First-principles data

(La, Al) co-doped Ruddlesden-Popper Sr5Ti4O13 (2 La on Sr sites and 2 Al on Ti sites per 2 formula units), lowest arrangement found, stress-free, space group P-1, the ideal Ruddlesden-Popper cell's axes a ≤ b, single domain at 0 K and fixed strain | DFT (PBEsol) (remark: the same calculation in r2SCAN+rVV10 missed its lab check; its symmetry isn't settled) | permittivity between fields of ±1 MV/cm (along a): 70.2 | polarization induced by 1 MV/cm (along a): 6.13 μC/cm² | energy density stored at 1 MV/cm (along a): 2.99 J/cm³
perovskite SrTiO3 with 1 Pb for Sr in 8 formula units, stress-free, space group R3, pseudocubic axes a ≤ b ≤ c, single domain at 0 K and fixed strain | DFT-LDA (remark: the same calculation in r2SCAN+rVV10 missed its lab check; seems to include a switch that may be irreversible; the cell is polar, so this may be a frozen ferroelectric's response; omits the quantum motion that keeps real SrTiO3 non-polar) | permittivity between fields of ±1 MV/cm (along c): 255 | polarization induced by 1 MV/cm (along c, in the stiffer sense): 12.47 μC/cm² | energy density stored at 1 MV/cm (along c, in the stiffer sense): 5.05 J/cm³ | polarization induced by 1 MV/cm (along c, in the softer sense): 32.57 μC/cm² | energy density stored at 1 MV/cm (along c, in the softer sense): 5.02 J/cm³
anatase TiO2/HfO2 (100) superlattice, 3 and 1 cation planes in turn, stress-free, space group P21/m, the ideal anatase cell's axes, single domain at 0 K and fixed strain | DFT (PBEsol) (remark: the same calculation in r2SCAN+rVV10 missed its lab check) | permittivity between fields of ±1 MV/cm (normal to the layers): 94.0 | polarization induced by 1 MV/cm (normal to the layers): 8.23 μC/cm² | energy density stored at 1 MV/cm (normal to the layers): 3.74 J/cm³
rocksalt-structured MgO/ZnO superlattice with (111) interfaces, 1 and 1 cation planes in turn, stress-free, space group R-3m, pseudocubic axes a ≤ b ≤ c, single domain at 0 K and fixed strain | DFT-LDA (remark: not checked against measurements; r2SCAN+rVV10 misses the rise in permittivity seen in real (Be,Mg)O films) | permittivity between fields of ±1 MV/cm (normal to the layers): 13.6 | polarization induced by 1 MV/cm (normal to the layers): 1.11 μC/cm² | energy density stored at 1 MV/cm (normal to the layers): 0.56 J/cm³